{"formula": "Zn₂BeSe₂Te", "sg": "P3m1", "xc": "DFT-PBEsol", "lowest optical phonon at the zone centre (negative if imaginary) [cm⁻¹]": 50.59, "mean electronic relative permittivity": 7.475, "long-wavelength refractive index (mean over directions)": 2.734}
{"formula": "IrAlF₆", "sg": "R-3", "xc": "DFT-PBEsol", "remark": "doubtful: two programs disagree under PBEsol", "Poisson's ratio (Hill average)": 0.175}
{"formula": "LiRbGeF₆", "sg": "P312", "case": "[0001]–[1-100] shear strain: +2.4%", "xc": "DD-RSH-CAM", "calculated smallest direct gap [eV]": 14.04}
{"formula": "anti-ReO3 Cu₃N", "case": "biaxial ε∥ = +1.5%, (001) plane", "xc": "DFT (r2SCAN)", "calculated band gap [eV]": 0.30, "measured": "unstrained Cu3N (Pm-3m): band gap = 1.75 eV"}
{"formula": "AlIn₃P₂As₂", "sg": "Amm2", "case": "uniaxially strained by +1.5% along [001]", "xc": "optPBE-vdW", "energy relative to the unstrained cell [meV/atom]": 1.005, "uniaxial stress, positive in tension [GPa]": 0.829}
{"formula": "PbAuCsTe₂", "sg": "Cmme", "xc": "hybrid DFT (HSE06)", "density [g/cm³]": 6.251, "mean distance to the nearest neighbour [Å]": 2.975, "lattice constant a [Å]": 7.761, "lattice constant b [Å]": 16.52, "lattice constant c [Å]": 6.567, "mean distance from the Pb site to its 4 nearest neighbours [Å]": 3.188}
{"formula": "Mg₄Cd₂S₅Se", "sg": "R3m", "xc": "DFT-PBEsol", "elastic Debye temperature [K]": 267.7}
{"formula": "InAuNiPd", "sg": "P-1", "xc": "DFT (r2SCAN)", "lattice constant a [Å]": 3.787, "lattice constant b [Å]": 4.009, "lattice constant c [Å]": 4.097, "density [g/cm³]": 12.73, "mean distance to the nearest neighbour [Å]": 2.757, "mean distance from Au to its 12 nearest neighbours [Å]": 2.804}
{"formula": "BiNi₄In₄Sb₃", "sg": "P-43m", "xc": "r2SCAN-L", "volume [Å³ per atom]": 20.8}
{"formula": "RhTiZr", "sg": "P4/nmm", "xc": "SCAN", "density of states within about 0.2 eV of the Fermi level [states/eV per atom]": 0.641}
{"formula": "Pd", "sg": "Fm-3m", "case": "+2.4% uniaxial strain along [110]", "xc": "vdW-DF3-opt1", "calculated band gap [eV]": 0.00, "measured": "unstrained Pd (Fm-3m): band gap = 0 eV (a metal, no gap)"}
{"formula": "Mo₂SSe₂Te", "sg": "P3m1", "case": "same cell size and shape as Hf₂SSe₂Te", "xc": "rVV10", "magnetic moment [μB per atom]": 0.66}
{"formula": "SrBa₂O₃", "sg": "Cmcm", "case": "at 3 GPa", "xc": "DFT (r2SCAN)", "lowest optical phonon at the zone centre (negative if imaginary) [cm⁻¹]": 92.31, "mean electronic relative permittivity": 4.091, "long-wavelength refractive index (mean over directions)": 2.022}
{"formula": "LaLiSe₂", "sg": "P-3m1", "xc": "B3LYP", "calculated band gap [eV]": 3.05}
{"formula": "SrBiPO6", "sg": "P312", "xc": "TASK", "electron effective mass [electron masses]": 0.65}
{"formula": "Ga₂Hf₂La", "sg": "I4/mmm", "xc": "AM05", "formation energy [eV per atom]": -0.38}
{"formula": "NiAs-type CuSn", "sg": "P6₃/mmc", "xc": "hybrid DFT (HSE06)", "remark": "doubtful: it includes the strain energy of another functional's geometry", "formation energy [eV per atom]": -0.01}
{"formula": "Be₂Br₃I", "sg": "Cm", "xc": "rVV10", "remark": "without LO-TO splitting", "highest zone-center phonon [cm⁻¹]": 543}
{"formula": "ZnB₂O₄", "sg": "C2/c", "xc": "HISS", "transverse speed of sound in a polycrystal [km/s]": 3.909, "elastic Debye temperature [K]": 645.3}
{"formula": "Zn₃Mg₃GeS₈", "sg": "C2/m", "xc": "DFT (r2SCAN)", "density [g/cm³]": 3.707, "mean distance to the nearest neighbour [Å]": 2.489, "lattice constant a [Å]": 10.21, "lattice constant b [Å]": 10.24, "lattice constant c [Å]": 7.204, "β of the conventional cell [°]": 134.6}
{"formula": "chalcopyrite TlAgSe₂", "xc": "DFT-PBEsol", "elastic constant C44 [GPa]": 19.03, "Poisson's ratio (Hill average)": 0.381, "longitudinal speed of sound in a polycrystal [km/s]": 3.118, "transverse speed of sound in a polycrystal [km/s]": 1.368, "elastic Debye temperature [K]": 150.7}
{"formula": "Ga₂In₂PSb₃", "sg": "P3m1", "case": "uniaxially strained by +0.8% along [0001]", "xc": "DFT-PBEsol", "lowest optical phonon at the zone centre (negative if imaginary) [cm⁻¹]": 26.91}
{"formula": "Ta₂CB", "sg": "P-6m2", "xc": "MACE-MPA-0 (machine-learned potential)", "formation energy [eV per atom]": -0.26}
{"formula": "KRb₂At₃", "sg": "P-3m1", "xc": "DFT (r2SCAN)", "lowest optical phonon at the zone centre (negative if imaginary) [cm⁻¹]": 31.51, "mean electronic relative permittivity": 2.948, "long-wavelength refractive index (mean over directions)": 1.717, "birefringence (extraordinary less ordinary index)": 0.001}